Ni5Cu3 (Cmmm) by HSE06 (remark: doubtful: it relaxed to a cell whose proportions differ from the given one's by over 8%) → N(E) within ~0.2 eV of E_F 0.308 states/eV per atom, DOS spin polarization near E_F -27.28 %, maximum spin magnetic moment on a single atom 0.926 μB
Cs3RbOI2 (Immm), +2% biaxial strain in the (001) plane by LDA → ΔE vs. the undeformed cell 3.165 meV per atom, average in-plane stress (σ_xx + σ_yy)/2 (tensile > 0) 0.625 GPa
Al5CuCo4 (R-3m), +1% equibiaxial strain in (0001) by PBEsol → cell volume per atom 11.8 Å^3/atom
CrCu2GeSe4 (Pmn21) by MACE-MPA-0 (machine-learned potential) → lowest Γ-point phonon frequency excluding acoustic modes (imaginary reported as negative) 27.50 cm⁻¹
Fe2I5Br (Cm), on the lattice of Ir2I5Br by HSE06 → maximum spin magnetic moment on a single atom 3.980 μB
SnGa5Fe10 (Immm) by PET-OMat-S (machine-learned potential) → formation energy per atom -0.03 eV/atom
NiPdGe2 (P21/m) by r2SCAN → cell volume per atom 14.7 Å^3/atom
ScGeSe3 (Cmc21) by rev-vdW-DF2 → formation energy per atom -0.93 eV/atom
Sn2CdHgS4 (P2/m) by PBEsol → cell volume per atom 24.3 Å^3/atom
MoRu2Al6 (Fmmm) by MS0 → formation energy per atom -0.52 eV/atom
NiBa3O4 (R-3c) by HSE12s → theoretical E_g 4.09 eV
α-CF4 by LDA → theoretical E_g 10.90 eV
Ca2SrBaP2O (I4mm) by MACE-MPA-0+D3(BJ) (machine-learned potential) → modulus of rigidity (Hill average) 36.57 GPa, Young's modulus E in the Hill approximation 91.27 GPa, elastic stiffness c11 114.3 GPa, elastic stiffness c12 36.37 GPa, elastic stiffness c13 29.81 GPa, elastic stiffness c33 122.5 GPa
Ba2Cu4Sn3Bi (P-4m2), +2% biaxial strain in the (100) plane by PET-MAD-S 1.6 (machine-learned potential) → cell volume per atom 24.7 Å^3/atom
WNbB2 (Amm2) by r2SCAN → lattice parameter a 3.124 angstrom, b-axis lattice constant 3.233 angstrom, unit cell dimension c 8.581 angstrom, calculated density 11.43 g/cm³, mean nearest-neighbor separation 2.117 angstrom
GaNb4C2P (P-6m2), at 1.5 GPa by r2SCAN → lattice parameter a 3.230 angstrom, unit cell dimension c 12.37 angstrom, calculated density 7.371 g/cm³, mean nearest-neighbor separation 2.317 angstrom, distance from carbon to the closest atom in its first coordination shell 2.180 angstrom, longest center-to-vertex distance in the C coordination polyhedron 2.230 angstrom